Calculated properties

Ta2Mo3 [P4/mmm], (101) surface, 12.5 Å film by r2SCAN → computed electronic band gap 0.00 eV